DFT results

Formula; Space group; Case; Method; Remark; Ionization energy [eV]
(010)-oriented monoclinic Ag₂HgSiS₃Te surface; Cm; 4.0 Å thick film; HSE; -; 5.92
RbGaSbH; P3m1; (11-20) surface, 8.7 Å film; LDA; -; 4.02
6H-lead iodide; -; two-dimensional structure, 2-layer-thick film; LDA; -; 6.52
In2AlNP2; Imm2; (010) surface, 7.9 Å film; GGA-PBEsol; -; 4.49
tetragonal PbSe₂ (lead diselenide); I4/mcm; (100) surface plane, 12.8 Å thick film; HISS+SOC; -; 5.28
(100)-oriented tetragonal AgZnPS₄ surface; I4̄; 11.3 Å thick film; HSE; -; 6.81
BSe; P-3m1; sheet, 2 layers; rVV10; -; 5.41
K2NaNbSe4; I-42m; (100) surface, 4.0 Å film; r²SCAN; -; 5.87
(010)-oriented monoclinic Ga₅P₃As₂ surface; Cm; 3.9 Å thick film; HSE; -; 5.90
Sc4C2SSe; P-6m2; (11-20) surface, 3.4 Å film; HSE; -; 4.75
triclinic SiAsS; P1̄; two-dimensional structure, 1L; LDA; -; 5.75
rhombohedral CoO₈Cl₂; R3̄; two-dimensional structure, 1L; r²SCAN; -; 7.78
trigonal lithium rhodium selenide (LiRhSe₂); P3̄m1; (101̄0) surface plane, 16.3 Å thick film; r²SCAN; -; 5.35
(100)-oriented stannite Cu₂CdSiTe₄ surface; -; 15.2 Å thick film; rVV10; -; 5.27
(010)-oriented orthorhombic Cu₂SiS₃ surface; Fdd2; 5.5 Å thick film; SG4; -; 5.18
rhombohedral HfSn₂S₃Se₃; R3; two-dimensional structure, 3-layer-thick film; rVV10; doubtful; 5.85